Computed values

crystal	system	method	effective coordination number of H	mean bond length of H [Å]
polar orthorhombic (Pca21) ZrO2 with Y on 6.25% of the cation sites and H on 3.12% of the anion sites	stress-free, one quasi-random Zr30Y2O62H2 cell	r²SCAN+rVV10	3.0	2.160